DFT results

RPBE ΔSCF on r²SCAN+rVV10 geometries run on bare, unpassivated (110) NiAl, C atom (bonded to 3 H and N; one of 8 alike) of intact adsorbed Sn(NMe2)4, adsorbed at a surface density of 1.08 × 10¹⁴ per cm² (remark: its lab check passed, but had no case like this; partly dissociated, with a bond stretched by over 18%) finished: C 1s binding energy (referenced to the Fermi level, calibrated to one measured line) = 285.16 eV
r²SCAN+rVV10 run on amorphous SiO2 with 4.1 OH groups/nm², surface O atom (bonded to Si, and to Hf of the adsorbate; accepting an H bond from O; 0.1 Å below the adsorbate-free surface's top heavy atom) beside reacted Hf(NEt2)4 (turned into C16H41HfN4 (with H from the slab, on O)), adsorbed at a surface density of 0.34 × 10¹⁴ per cm² (remark: one small patch, and a learned potential made the glass; the surface is metastable, as it has a lower form; other products may be lower) finished: bonded O–Si distance = 1.58 Å, O–Hf bond length to the adsorbate = 2.14 Å, H···A contact length of the accepted hydrogen bond (D = O) = 1.59 Å
HISS + one-dimensional multiphonon theory with HSE06 coupling run on m-hafnium(IV) oxide, Ti_Hf center, M_tot = 1 μ_B at q = -1, M_tot = 2 μ_B at q = -2 (remark: such values missed their lab check badly, and real capture can be far faster) finished: σn(T = 300 K) for direct multiphonon capture of an electron at a defect of charge -1 = 7.2e-17 cm²
ωB97M-V//ωB97X-D3(BJ) run on gas-phase dissociation Mo(NtBu)2(OH)2 → Mo(NtBu)2(OH) + OH (remark: not checked against measurements) finished: bond dissociation energy (BDE) at 0 K = 4.29 eV